Within transition-state theory on rev-vdW-DF2//r²SCAN+rVV10, the reaction O-H* + Ru(EtCp)(NC4H4) → O-Ru(EtCp)* + pyrrole (Ru(EtCp)(NC4H4) = (ethylcyclopentadienyl)(pyrrolyl)ruthenium) on methylated amorphous SiO2 (a model of SiOCH), with 2.8 Si-CH3 and 1.4 OH per nm² (1.45 nm² cell, gas at 10 Pa) (remark: this method missed its lab check on sticking probabilities; one patch of a glass that a learned potential made; the slab may have a lower form) is found to have a log10 of the net rate per site in s⁻¹ at 150 °C, ignoring competing reactions of -8.6, a log10 of the net rate per site in s⁻¹ at 250 °C, ignoring competing reactions of -6.3, a log10 of the net rate per site in s⁻¹ at 350 °C, ignoring competing reactions of -4.9 and a log10 of the net rate per site in s⁻¹ at 450 °C, ignoring competing reactions of -4.0.
Within transition-state theory on HSE06-D3(BJ)//r²SCAN+rVV10, the reaction [C5H9O2]* + HfCl4 → Cl* + [C5H9O2]HfCl3 at a full inhibitor layer of pivalic acid (bound by tBuCOOH + NH2* → C5H9O2* + NH3; 3.4 per nm²) on a-Si3N4 with 4.3 NH2/nm² and 4.3 NH/nm² (1.16 nm² slab cell, gas phase at 10 Pa) (remark: not checked against measurements; from a constrained structure, not a true saddle; its edge-sharing tetrahedra may be unusually reactive; one patch of a glass that a learned potential made; the final products' energy is unknown; the slab has a lower form; with estimated vibrations) is found to have a log10 of the net rate per site in s⁻¹ at 150 °C, ignoring competing reactions of -41.9, a log10 of the net rate per site in s⁻¹ at 250 °C, ignoring competing reactions of -34.2 and a log10 of the net rate per site in s⁻¹ at 350 °C, ignoring competing reactions of -29.0.